Computed values

## clean silicon (001) 2×1 surface under an equibiaxial in-plane strain of −1.5%, neutral Sb atom on Si's site, slab model with a 2.29 nm² lateral cell
r2SCAN+rVV10 results
remark: this method missed its lab check; may include the trapping of the dopant's carrier
segregation energy from the ninth atomic layer to the top atomic layer (negative if favourable): -1.80 eV
segregation energy from the ninth atomic layer to the second atomic layer (negative if favourable): -0.48 eV
segregation energy from the ninth atomic layer to the third atomic layer (between the dimer rows) (negative if favourable): -0.34 eV
segregation energy from the ninth atomic layer to the third atomic layer (under a dimer row) (negative if favourable): -0.19 eV
segregation energy from the ninth atomic layer to the fourth atomic layer (between the dimer rows) (negative if favourable): -0.32 eV
segregation energy from the ninth atomic layer to the fourth atomic layer (under a dimer row) (negative if favourable): -0.22 eV